{"compound": "ordered ZnS0.4Se0.4Te0.2", "space_group": "No. 119", "method": "DFT (PBEsol)", "formation energy [eV/atom]": -0.7}
{"compound": "PbLa2TiO6", "space_group": "No. 14", "method": "DFT (PBEsol)", "formation energy [eV/atom]": -2.9}
{"compound": "Hf5ZrGa3O3", "space_group": "No. 8", "method": "DFT (r2SCAN)", "formation energy [eV/atom]": -1.4}
{"compound": "TiFeCoGa", "space_group": "F-43m", "method": "DFT-LDA", "formation energy [eV/atom]": -0.6}
{"compound": "LaCoZn", "space_group": "P-6m2", "method": "DFT (r2SCAN)", "remark": "doubtful: a missing or small moment may come from starting with too little spin, or none", "formation energy [eV/atom]": 0.0}
{"compound": "Au2ZnSiSe2S2", "space_group": "C2", "method": "DFT (PBEsol)", "formation energy [eV/atom]": -0.3}
{"compound": "I8Br3Cl", "space_group": "No. 1", "method": "rVV10", "formation energy [eV/atom]": -0.5}
{"compound": "ordered Mg0.75Cd0.125Zn0.125S", "space_group": "No. 123", "method": "DFT (r2SCAN)", "formation energy [eV/atom]": -1.4}
{"compound": "TiRu3", "space_group": "No. 221", "method": "DFT (PBEsol)", "formation energy [eV/atom]": -0.2}
{"compound": "NaAg3Br3I", "space_group": "No. 8", "method": "DFT (r2SCAN)", "formation energy [eV/atom]": -0.8}
{"compound": "LaSb2B2N", "space_group": "I4/mmm", "method": "LAK", "formation energy [eV/atom]": 0.0}
{"compound": "ordered SrIrZn1.5Cd0.5", "space_group": "No. 6", "method": "hybrid DFT (HSE06)", "formation energy [eV/atom]": -0.2}
{"compound": "Pb2MgSnTe4", "space_group": "No. 166", "method": "MACE-MPA-0 (machine-learned potential)", "formation energy [eV/atom]": -0.5}
{"compound": "Rb2TlTaSe4", "space_group": "No. 121", "method": "DFT-LDA", "formation energy [eV/atom]": -0.9}
{"compound": "Pd3In2", "space_group": "No. 164", "method": "DFT (r2SCAN)", "formation energy [eV/atom]": -0.4}
{"compound": "LaNaOTe", "space_group": "P4/nmm", "method": "BEEF-vdW", "formation energy [eV/atom]": -2.2}